1. Zr at the Σ5 (210)[001] symmetric tilt grain boundary in bcc Mo, one solute atom per 0.89 nm²: r²SCAN (remark: this method missed its lab check) ΔE_seg for the most stable segregation site, bulk Mo substitutional reference (negative = attractive) -0.75 eV